1T-hafnium diselenide (space group #164), non-spin-polarized
functional: r2SCAN+rVV10
volume: 25.2 Å³ per atom